Calculated properties

We ran r2SCAN+rVV10 on rhombohedral In33As28S7 [No. 146] and found that its E_form is -0.40 eV per atom.
When Sc2Fe3Co [P63/mmc] is calculated with r2SCAN meta-GGA, the E_form is -0.23 eV per atom.